DFT results

Task: estimate the a mean-field microkinetic model on optB88-vdW//rev-vdW-DF2 (worse than guessing on published processes) result for thermally activated (plasma-free) ALD of NbSi2 on NbSi2(10-12) with Si termination, half-cycles in the order NbF5, SiH2I2 (doses: 10 Pa for 2 s then 100 Pa for 10 s, with 5 s purges) (remark: this model missed its lab check; depends on steps whose barriers are unknown; some by-products' volatility is assumed; saturation is unsure, as dense layers rebuild the surface; self-limited growth, off the film's composition; the amount may depend on the film's assumed reach).
Answer: net Nb GPC at 200 °C 2.1 atoms/nm² and net Si GPC at 200 °C 2.4 atoms/nm²